{"compound": "ordered Cs₀.₅Na₂.₅As", "space_group": "#71", "method": "HSE06 hybrid DFT", "computed lowest direct bandgap [eV]": 0.47}
{"compound": "F₆MnNa₂V", "space_group": "#14", "method": "DFT (PBE)", "formation energy from the elements [eV per atom]": -2.54}
{"compound": "CsGa3As2S2", "space_group": "I-4m2", "method": "HSE06 hybrid DFT", "computed lowest direct bandgap [eV]": 1.78}
{"compound": "CsF₇Lu₂", "space_group": "#166", "method": "r2SCAN meta-GGA", "formation energy from the elements [eV per atom]": -4.06}